DFT results

We ran r²SCAN on As-site Sb in the core of the 30° As-core Shockley partial in GaAs (F$\bar{4}$3m) (Burgers vector 1/6⟨112⟩, line along ⟨110⟩, glide plane (111), core structure: glide set, with its core atoms paired along the line, one defect per 16.0 Å of line) and found that its Sb nearest-neighbour distance at the dislocation core (q = 0) is 2.57 angstrom, its q_Löwdin(Sb) at the dislocation core, defect charge q = 0 is 0.33 e, its lowest-energy site to core center distance (q = 0) is 1.0 angstrom and its excess Voronoi volume of its most stable site in the clean dislocation core, for charge state 0 is 5.3 %. We ran RPBE on Sb at an Co lattice site, (0001)⟨11-20⟩ edge dislocation, in Co (P6$_{3}$/mmc) (Burgers vector 1/3⟨11-20⟩, line along ⟨1-100⟩, glide plane (0001), one defect per 8.7 Å of line) and found that its Sb nearest-neighbour distance at the dislocation core is 2.54 angstrom, its Löwdin charge on Sb at the dislocation core is -0.37 e, its local magnetic moment of Sb at the dislocation core (Hirshfeld partitioning) is 0.08 Bohr magnetons, its separation between the most favourable binding site and the centre of the dislocation core is 3.1 angstrom and its percentage excess in Voronoi volume at its preferred site in the pristine core is 6.3 %.